When the reaction HCOOH* + O* → HCOO* + OH* on Ru(0001) precovered with 11.8 O per nm² (1.02 nm² cell) is calculated with optB88-vdW//rev-vdW-DF2 (remark: the same calculation in rev-vdW-DF2 missed its lab check on clean surfaces' barriers), the E_act vs. separately adsorbed reactants is 0.64 eV, the transition-state energy relative to the separately adsorbed products is 0.78 eV and the ΔEa,app (covered − clean), with gas-phase reference states is 1.58 eV.
When a Ga atom (bonded to 4 O; 3.78 Å from the defect) at an O vacancy holding one H (charge +1; as H on metal; the missing O was bonded to 3 In and 1 Zn; nearest metals Zn at 2.0 Å, In at 2.0 Å, In at 2.7 Å, In at 3.1 Å and Ga at 3.3 Å) in non-crystalline InGaZnO₄ formed by cooling at 3 kelvin per picosecond is calculated with LAK on r²SCAN geometries (remark: such values missed their lab check; a learned potential made the glass), the quadrupole interaction constant C_Q of the ⁷¹Ga nucleus is -12.8 MHz.
When the reaction Ru(chd)(CO)3 → Ru(chd)(CO)2* + CO (Ru(chd)(CO)3 = tricarbonyl(1,3-cyclohexadiene)ruthenium) at a full inhibitor layer of trimethoxy(propyl)silane (bound by Si(nPr)(OMe)3 + H* → SiC5H13O2* + CH4O; 2.8 per nm²), less one molecule per cell, on amorphous SiO2 with 4.1 OH per nm² (1.45 nm² cell) is calculated with ωB97M-V//r²SCAN+rVV10 (remark: not checked against measurements; one patch of a glass that a learned potential made; the slab has a lower form), the reaction energy to the adsorbed products, relative to the separated reactants is 0.47 eV.
When hexafluoroacetylacetone (enol) adsorbed on bare C54-TiSi2(001) (coverage 0.64 per nm², intact) is calculated with rev-vdW-DF2 (remark: not checked against measurements; the thin slab distorts; the surface is metastable, as it has a lower form), the adsorption energy, defined as E(adsorbate/surface) − E(surface) − E(free adsorbate) is -3.06 eV.